Computed values

Cs3TeO4H (P-43m) was studied in DFT-PBEsol, where its lowest zone-centre optic mode frequency (negative when imaginary) equals 35.72 1/cm and its birefringence Δn (n_e − n_o) equals 0.000.

Pt2InSn (P4/mmm) was studied in DFT (LDA), where its electronic density of states near the Fermi level (within about 0.2 eV) equals 0.325 states/eV per atom and its average v_F equals 8.736 10⁵ m/s.

Fe2Co3Si (P-3m1) was studied in HSEsol, where its lowest zone-centre optic mode frequency (negative when imaginary) equals 215.5 1/cm.

Within DFT-PBEsol, Cd4MgZnSe5Te (Cm) (remark: without LO-TO splitting) is found to have a top zone-centre optical mode of 290 1/cm.

V4Rh4ZnIn3 (I4mm) was studied in DFT-r2SCAN (remark: doubtful: the cell and its end members may not have kept one structure), where its mixing energy relative to VRhZn and VRhIn in the P4/nmm structure equals 14.20 meV atom⁻¹.

Within GFN1-xTB (tight binding), L12 Ni3Si (under uniaxial strain of +2% in the [110] direction) is found to have a lowest zone-centre optic mode frequency (negative when imaginary) of -73.62 1/cm.

Within r2SCAN+D3(BJ), Cs2KRbAu4Se4 (Imm2) is found to have an effective mass of electrons of 0.46 m_0.

Within DFT-HSE06, half-Heusler TiIrAs (F-43m) is found to have a calculated minimum direct band gap of 1.574 eV.

Within DFT-HSE06, Sc2HfIr2 (P-3m1) (under uniaxial strain of +2.25% in the [11-20] direction) is found to have a volume of 19.8 Å³ per atom.

MgHgZnSe3 (Cm) was studied in r2SCAN+D3(BJ), where its volume equals 25.6 Å³ per atom.

Within SCAN, MgZnO2 (P3m1) (under biaxial strain of -2% in the (0001) plane) is found to have a volume of 11.5 Å³ per atom.

Within N12-SX, KNa2Au3As2 (R-3m) (remark: doubtful) is found to have an effective mass of electrons of 0.16 m_0.

Within SCAN, PtFe2 (Fm-3m) is found to have a volume of 16.3 Å³ per atom.

KLiCdS2 (P3m1) was studied in DFT-PBEsol, where its lowest zone-centre optic mode frequency (negative when imaginary) equals 79.67 1/cm, its one-third of the trace of the high-frequency dielectric tensor equals 4.638 and its directionally averaged long-wavelength refractive index equals 2.154.

Within PET-MAD-S 1.6 (machine-learned potential), Y4Sc (I4/m) is found to have a ΔH_f of 0.08 eV atom⁻¹.

Within PET-OMat-S (machine-learned potential), B4P3Sb (P3m1) (under uniaxial strain of -0.5% in the [1-100] direction) is found to have a lowest zone-centre optic mode frequency (negative when imaginary) of 83.95 1/cm.

Hf2AgNi3Al2 (P-4m2) was studied in DFT-r2SCAN, where its volume equals 14.8 Å³ per atom.

Within AM05, LaTi2Zn (P4mm) is found to have a ΔH_f of 0.02 eV atom⁻¹.

Within DFT-PBEsol, In2Ga5Sb7 (R3m) is found to have a unit-cell edge length a of 4.410 angstrom, a c-axis length of 75.50 angstrom, a calculated density of 5.604 g/cm3 and an average nearest-neighbor distance of 2.677 angstrom.

ScPdAu4 (C2/m) was studied in DFT-HSE06, where its electronic density of states near the Fermi level (within about 0.2 eV) equals 0.344 states/eV per atom.

MgLu2SiO6 (I4/m) was studied in DFT-HSE06, where its calculated minimum direct band gap equals 5.681 eV.

Within DFT-r2SCAN, TiRh2Sn (I4/mmm) is found to have a bulk elastic modulus of 202 GPa.

Within DFT-HSE06, Li6YLuAs4 (C2/m) (+3% biaxial strain in the (100) plane) is found to have a volume of 17.9 Å³ per atom.

Cd2Si2AsP3 (C2) (fixed Cd2Ge2AsP3 cell) was studied in GW (G₀W₀@HSE06), where its calculated energy band gap equals 2.21 eV.

Within GAM, K2AgOBr (P4/mmm) is found to have a VRH shear modulus G of 14.19 GPa, a Young's modulus (Voigt–Reuss–Hill average) of 36.01 GPa, a c11 of 38.62 GPa, a c12 of 12.06 GPa and a c13 of 14.15 GPa.

Within DFT-HSE06, HfGe (Cmcm) (remark: without LO-TO splitting) is found to have a top zone-centre optical mode of 239 1/cm.

Within DFT-HSE06, In5ScN6 (P31m) is found to have an effective mass of electrons of 0.18 m_0.

Rb4NbO4 (C2/m) was studied in DFT-HSE06 (remark: without LO-TO splitting), where its top zone-centre optical mode equals 729 1/cm.

Cd2SnS4 (I-42m) was studied in DFT-PBEsol, where its bulk elastic modulus equals 27 GPa.

BaCaAuP (F-43m) was studied in DFT-PBEsol (remark: without LO-TO splitting), where its top zone-centre optical mode equals 158 1/cm.

Within WC, L12 TiPd3 (Pm-3m) (under uniaxial strain of -1.5% in the [111] direction) (remark: doubtful: the average over energy may be far from the value at the Fermi level itself, and can even change the other way) is found to have an electronic density of states near the Fermi level (within about 0.2 eV) of 0.578 states/eV per atom and an average v_F of 2.047 10⁵ m/s.

Within DFT-HSE06, Mg2Zn3O5 (I-4m2) (at 6 GPa) is found to have a calculated minimum direct band gap of 3.236 eV. Experiment gives Zn0.6Mg0.4O (alloy, wurtzite, P63mc) an optical gap of 4.35 eV (film, 298 K, direct-gap plot, excitonic edge, barrier layer, optical transmittance).